First-principles data

formula	system	theory	remark	r_min(Ge–Zn), charge state q = -1 [angstrom]	displacement of Ge from the lattice site in charge state -1 [angstrom]	r_min(Ge–Zn), charge state q = -2 [angstrom]	displacement of Ge from the lattice site in charge state -2 [angstrom]
zinc blende ZnS	Ge incorporated on the S sublattice	HSE	this charge state isn't settled	2.32	0.11	2.30	0.05